TiTa2Nb3N6 (space group Cm), +6.75% shear strain between [001] and [010] | DFT (PBEsol) | mean distance to the nearest neighbour 2.118 Å | shortest distance from Ta to its first shell of neighbours 2.079 Å | longest distance from Ta to its first shell of neighbours 2.255 Å